Q: What does BEEF-vdW give for the (100) TiMo₃ surface in Cmmm (9.4 Å thick)?
A: The theoretical band gap is 0.0 eV.

Q: What does DFT (r2SCAN) give for B_Ge in In₂Ge₂O₇ in Fd3̄m (1 of 8 replaced)?
A: The net spin magnetization integrated over the cell is 1 μB and the maximum spin magnetic moment on a single atom is 0.418 μB.

Q: What does DFT (PBEsol) give for the (11-20) surface of Mn2Fe2Co in R3m (4.8 Å film) (remark: doubtful)?
A: The work function is 4.3 eV.

Q: What does hybrid DFT (HSE06) give for Cr_Si in TaSi₂ in P3₂12 (1 of 18 replaced) (remark: doubtful: it includes the strain energy of another functional's geometry)?
A: The substitution energy E_sub is 1.9 eV.

Task: estimate the DFT (LDA) result for Ru_Hf⁰ in HfRuRhIn in F4̄3m (cell size N_atoms = 32) (remark: doubtful: the average over energy may be far from the value at the Fermi level itself, and can even change the other way).
Answer: N(E) within ~0.4 eV of EF 0.437 states/eV per atom

Q: What does DFT (PBEsol) give for C_P (next to 3 Al and 1 In) in InAl₃P₃As in Amm2 (1 of 12 replaced)?
A: The theoretical max. energy gap near EF is 0.564 eV and the theoretical highest occupied to lowest unoccupied eigenvalue gap is 0.000 eV.

Task: estimate the MACE-MPA-0+D3(BJ) (machine-learned potential) result for perovskite CdSnO₃.
Answer: E_f -1.7 eV per atom

Task: estimate the PET-OMat-S (machine-learned potential) result for C_B in NbPtB in Cmcm (1 of 10 replaced).
Answer: substitution energy E_sub 1.7 eV

Q: What does DFT (PBEsol) give for the (11-20) surface of TaNbN2 in P-6m2 (8.8 Å film)?
A: The work function is 4.3 eV.

Task: estimate the TM result for Ta_Zr (site 2 of 2) in D024 ZrPt₃ in P6₃/mmc (1 of 8 replaced).
Answer: N(E) within ~0.4 eV of EF 0.262 states/eV per atom

Q: What does DFT (r2SCAN) give for the (100) V₈Mo surface in I4/mmm (8.9 Å thick)?
A: The average nearest-neighbor distance is 2.514 Å, the height difference between the highest and lowest nuclei in the film is 7.165 Å and the closest atom–atom distance is 2.455 Å.

Q: What does DFT (PBEsol) give for Si_In (site 2 of 2) in In₂GaP₃ in R3 (1 of 16 replaced) (remark: doubtful)?
A: The substitution energy E_sub is 0.7 eV.

Q: What does hybrid DFT (HSE06) give for Ba₂CaAlGaP₄ in Cm?
A: The energy relative to the composition-weighted average of Ba₂CaAl₂P₄ and Ba₂CaGa₂P₄ in their C2/m forms is 0.558 meV per atom.

Q: What does hybrid DFT (HSE06) give for a neutral La interstitial in SrLa3Al8 in Cm (36-atom cell)?
A: The N(E) within ~0.4 eV of EF is 0.414 states/eV per atom.

Task: estimate the SG4 result for Sr₃MgY₃S₈ in R3̄m.
Answer: N(E) within ~0.4 eV of EF 0.184 states/eV per atom

Task: estimate the DFT (r2SCAN) result for V_Pd⁰ (next to 12 Pd) in RhPd₄ in R3̄m (cell size N_atoms = 35).
Answer: N(E) within ~0.4 eV of EF 1.623 states/eV per atom